Computed values

LaSi$_2$ (space group P4$_1$32, No. 213); DFT-PBEsol; crystallographic density D$_x$ 5.011 g/cm3; mean nearest-neighbour distance 2.612 Å; lattice parameter along the a axis 6.371 Å; average La-site bond length (8 nearest neighbors) 3.192 Å [expt.: LaSi2 (tetragonal, I41/amd): density = 5.14 g/cm³ (theoretical density)]
KYCuO$_3$ (space group Imm2, No. 44); revPBE (remark: doubtful: it includes the strain energy of another functional's geometry); E$_{form}$ -1.69 eV per atom